## gas-phase dissociation RhMeF → RhF + CH3
CCSD(T)//ωB97X-D3(BJ) results
remark: not checked against measurements
bond cleavage energy at 0 K: 2.25 eV